Calculated properties

1. Si(110) with an overlayer of SiO2 (model 2), Si atom (bonded to 3 O at 1.61 to 1.65 Å and 1 Si at 2.35 Å; 1.1 Å into the amorphous SiO2 from the interface) in a stack: HSE06 ΔSCF (remark: atoms' shifts narrowly missed their lab check; one small model of the interface; the frozen core made Si's shifts 12% too large in test molecules; includes this model's interface dipole) Si 2p binding energy shift relative to the average inside the Si layer 2.57 eV
2. diamond cubic Si (space group Fd-3m), Au on Si's site next to In on Si's site, charge -2, atom: Si with 3 Si at 2.32 to 2.35 Å and 1 Au at 2.35 Å, 2.4 Å from the defect: r2SCAN ΔSCF (remark: such values missed their lab check; one k-point can split like atoms by about 0.3 eV; the frozen core may make Si's shifts 10 to 20% too large) change in silicon 2p binding energy from its perfect-crystal value -1.17 eV, initial-state component of the silicon 2p XPS chemical shift, referenced to the defect-free host -1.09 eV, final-state relaxation contribution to the Si 2p BE shift from the perfect-lattice value -0.08 eV
3. SiO2/strained-Si0.75Ge0.25(001) (in-plane lattice constant of Si), Si atom (bonded to 1 O at 1.68 Å and 2 Si at 2.37 to 2.41 Å; 1.4 Å from the defect's centre; 0.6 Å into the Si0.75Ge0.25 from the interface) at an O vacancy (charge 0; 0.2 Å into the Si0.75Ge0.25 from the interface) in a stack: r2SCAN ΔSCF on HSE06 geometries (remark: atoms' shifts narrowly missed their lab check; one small model of the interface; the alloy is an ordered stand-in; the frozen core made Si's shifts 12% too large in test molecules) Si 2p XPS peak shift towards higher binding energy from the mean peak position inside defect-free Si0.75Ge0.25 1.35 eV